{"compound": "NH₂/AlN(101̄0) with Al–F capping on every top Al and N–H capping on every top N", "system": "coverage 1.08 per nm², intact", "method": "HSE06-D3//r2SCAN+rVV10", "remark": "not checked against measurements", "adsorption energy (negative if bound) [eV]": -0.56}
{"compound": "Ta(NMe2)5 adsorbed on bare GaAs(110)", "system": "coverage 0.74 per nm², intact", "method": "ωB97M-V//r2SCAN+rVV10", "remark": "the same calculation in r2SCAN+rVV10 missed its lab check", "adsorption energy (negative if bound) [eV]": -1.61}
{"compound": "N₂O on the fully Si–Cl terminated Si(111) surface", "system": "coverage 0.87 per nm², intact", "method": "ωB97M-V//r2SCAN+rVV10", "remark": "not checked against measurements", "adsorption energy (negative if bound) [eV]": -0.15}
{"compound": "SiH₂I₂ adsorbed on Si-terminated tetragonal WSi₂(112) precovered with 6.4 CH per nm²", "system": "1.24 nm² cell", "method": "RPBE//rev-vdW-DF2", "remark": "the same calculation in rev-vdW-DF2 missed its lab check on clean surfaces; the surface itself rearranges", "adsorption energy (negative if bound) [eV]": 0.33, "change in adsorption energy from the clean surface (positive if weaker) [eV]": 0.15}
{"compound": "HCl adsorbate on Si-terminated NbSi₂(101̄2) bearing 13.7 F atoms nm⁻²", "system": "1.53 nm² cell", "method": "optB88-vdW//rev-vdW-DF2", "remark": "the same calculation in rev-vdW-DF2 missed its lab check on clean surfaces; the surface itself rearranges; may include a further rebuilding of the surface", "adsorption energy (negative if bound) [eV]": -0.34, "change in adsorption energy from the clean surface (positive if weaker) [eV]": -0.07}
{"compound": "NH₂ adsorbed on the clean m-WO₃(001) surface", "system": "coverage 0.92 per nm², intact", "method": "HSE06-D3//r2SCAN+rVV10", "remark": "not checked against measurements", "adsorption energy (negative if bound) [eV]": -1.12}
{"compound": "adsorbed N₂H₄ on Ru(0001) bearing 1.3 preadsorbed 2,4-dimethylpentadienyl (dmpd) groups per nm²", "system": "1.59 nm² cell, dmpd: 2,4-dimethylpentadienyl", "method": "optB88-vdW//rev-vdW-DF2", "remark": "the same calculation in rev-vdW-DF2 missed its lab check on clean surfaces", "adsorption energy (negative if bound) [eV]": -1.36}
{"compound": "NH2 adsorbed on bare 4H-SiC(11-20)", "system": "coverage 0.93 per nm², intact", "method": "ωB97M-V//r2SCAN+rVV10", "remark": "the same calculation in r2SCAN+rVV10 missed its lab check", "adsorption energy (negative if bound) [eV]": -3.37}